When dissociative electron attachment to gas-phase AsCl2(NCO) yielding AsCl(NCO)⁻ + Cl is calculated with CCSD(T)//ωB97X-D3(BJ) (remark: not checked against measurements), the thermodynamic energy threshold E_thr at 0 K is 1.28 eV. We ran PBEsol on Cl interstitial in a TiN(001)/amorphous HfO2/TiN(001) stack containing 5.2 additional O per nm² (distance to the outermost electrode plane 2.3 Å, interface 1, sheet density 8.6×10¹³ cm⁻²) (remark: one site in one model; the defect moves or rebonds away from this site; includes a wider rearrangement of the stack; not checked against measurements) and found that its defect formation energy for electrons exchanged with the electrode Fermi level, with respect to Cl2 molecules is 0.32 eV. We ran HSE06 + Boltzmann transport with a constant mean free path on orthorhombic ZnSrSb2 (space group Pnma) (r2SCAN-optimized geometry with lattice parameters b < c < a) (remark: the same calculation in r2SCAN missed its lab check; without dispersion, so weakly bound layers or chains may lie too far apart; its Fermi surface is small, so slight doping could change this greatly) and found that its initial slope dρ_H/dB of the ordinary Hall resistivity for B ∥ a at 295 K (negative if electron-like) is 844 ×10⁻¹⁰ m³/C, its ordinary R_H (B ∥ b, B → 0, 295 K) is -12.2 ×10⁻¹⁰ m³/C, its 295 K low-field ordinary Hall coefficient (B along c, electrons negative, holes positive) is 45.5 ×10⁻¹⁰ m³/C and its 295 K ordinary Hall coeff. (low field, avg. over directions, − for electrons, + for holes) is 292 ×10⁻¹⁰ m³/C. We ran transition-state theory on optB88-vdW//r2SCAN+rVV10 (no better than guessing on published processes) on the initial uptake of tetrakis(ethylmethylamido)hafnium after the inhibitor pyridine (100 Pa; a full layer wherever it stays) on clean Cu(111) vs. amorphous SiO2 with 4.1 OH/nm² (precursor gas at 10 Pa) (remark: r2SCAN+rVV10 missed its lab check on sticking probabilities; first steps on ideal surfaces, not a film's selectivity; one patch of a glass that a learned potential made; the slab has a lower form; this approach missed its lab check on selectivity; uptake on Cu(111) is rough; uptake on SiO2 may be too high) and found that its log10(R_Cu(111)/R_SiO2) for uptake at 150 °C is 0.0, its log10(R_Cu(111)/R_SiO2) for uptake at 250 °C is 0.0 and its log10(R_Cu(111)/R_SiO2) for uptake at 350 °C is -0.3. When an N dangling bond (backed by two Si) with added H near the interface of SiO2 on Si3N4 (2.9 Å into the amorphous Si3N4 from interface 2) is calculated with r2SCAN (remark: one site in one model; a lower structure may be missing; not checked against measurements), the energy of reaction for passivation, atoms referenced to H2 molecules, Fermi energy at midgap of a-Si3N4 (negative = exothermic) is -1.43 eV. When Mg on Si's site next to O on N's site in β-Si3N4 (space group P63/m) (charge 0, spin 1/2, on the N site with 3 Si at a mean 1.74 Å, about C1 symmetry, nucleus: Si with 4 N at 1.73 to 1.74 Å, 3.34 Å from the atom with the most spin) is calculated with HSE06 (remark: the isotropic part lacks core polarization), the ²⁹Si HFC A_xx (principal value of smallest magnitude) is 3.01 MHz, the ²⁹Si principal hyperfine coupling constant (intermediate in magnitude) is 4.40 MHz and the largest-magnitude principal value of the ²⁹Si hyperfine tensor is 4.54 MHz. We ran LC-ωPBE-D3(BJ)/SMD//B3LYP-D4 on the aqueous cleavage of the Sn-O bond of Sn(OH)3-OGa(OH)2(H2O) (a cluster model of an oxide of In, Ga, Zn or Sn, such as IGZO or ITO) by HF2⁻ (extra explicit waters: 3, etchant: 1 M, path: new group binds to the metal first) (remark: this method missed its lab check; includes the metal's uptake of water; the metal may hold too few waters; forms with a further bridge, which can be much lower, were left out) and found that its Gibbs free energy of association of the separated reactants into the reactant complex at 25 °C is -57.3 kJ mol⁻¹, its G(TS1) − G(separated reactants) for Sn–F formation at 25 °C is -11.1 kJ mol⁻¹, its relative free energy of the pre-cleavage intermediate carrying a new non-aqua ligand on the metal (25 °C, sum of isolated reactants set to zero) is -81.4 kJ mol⁻¹, its G(TS2) − G(separated reactants) for the Sn–O bond-breaking step at 25 °C is -36.9 kJ mol⁻¹ and its free energy of the product complex with respect to the isolated reactants at 25 °C is -91.6 kJ mol⁻¹. We ran HSE06 on r2SCAN geometries on a Zn atom (bonded to 4 O and 1 H; to 4 O without the defect; 2.14 Å from the defect) at an O vacancy holding one H (charge -1; as H on metal; the missing O was bonded to 1 In and 3 Zn; nearest metals Zn at 1.5 Å, Zn at 1.8 Å, In at 2.0 Å, Zn at 2.5 Å and Zn at 3.1 Å) in amorphous In-Zn-O with In:Zn = 1:3 (remark: such values missed their lab check; a learned potential made the glass; it may ionize in a larger cell; metals trap two of the electrons, and in HSE06 such forms are almost never as stable as charge +1) and found that its ⁶⁷Zn quadrupolar coupling constant C_Q is 24.2 MHz. We ran HSE06 ΔSCF on r2SCAN+rVV10 geometries on a Mo atom (bonded to 6 C) of intact adsorbed Mo(CO)6 on bare monoclinic ZrO2(-111) (coverage 0.75 per nm²) (remark: its lab check passed, but had no case like this; its calibration, in a metal, may not carry over; less sure for a transition metal in a compound) and found that its binding energy E_b of the molybdenum 3d5/2 level with respect to the vacuum level of the surface without adsorbates (calibrated to one measured line) is 233.21 eV. When the reaction tBuCOOH → O2CtBu* + H* (by O-H scission, opening one of the surface's Si-O bonds; tBuCOOH = pivalic acid) on amorphous SiO2 surface with an OH density of 4.1 nm⁻² (A = 1.45 nm² per cell) is calculated with r2SCAN+rVV10 (remark: this method missed its lab check on barriers; one patch of a glass that a learned potential made; the slab has a lower form), the transition-state energy relative to the adsorbed state is 1.24 eV and the energy of the transition state with respect to the separated reactants is -0.08 eV. We ran transition-state theory on rev-vdW-DF2//r2SCAN+rVV10 (no better than guessing on published processes) on the initial uptake of tetrakis(dimethylamido)zirconium after the inhibitor acetylacetone (enol) (100 Pa; a layer with a one-molecule gap in each cell wherever it stays) on clean W(110) vs. amorphous SiO2 with 4.1 OH/nm² (precursor gas at 10 Pa) (remark: this method missed its lab check on sticking probabilities; first steps on ideal surfaces, not a film's selectivity; one patch of a glass that a learned potential made; the slab has a lower form; this approach missed its lab check on selectivity; uptake on SiO2 may be too high; uptake on W(110) is rough) and found that its log10(R_W(110)/R_SiO2) for uptake at 150 °C is -6.2, its log10(R_W(110)/R_SiO2) for uptake at 250 °C is -7.1 and its log10(R_W(110)/R_SiO2) for uptake at 350 °C is -7.7. We ran a mean-field microkinetic model on RPBE//rev-vdW-DF2 (worse than guessing on published processes) on thermal ALD of rhodium on Rh(211) with [RhCl(PF3)2]2 as the precursor and CH3OH as the co-reactant (doses: 10 Pa for 2 s then 100 Pa for 10 s, with 5 s purges) (remark: this model missed its lab check; every site acts as a step edge in the model; no growth of Rh; that may be false, as this functional puts deposition too far uphill) and found that its net Rh atom uptake per ALD cycle at 100 °C is 0.00 atoms/nm² and its net Rh atom uptake per ALD cycle at 200 °C is 0.013 atoms/nm².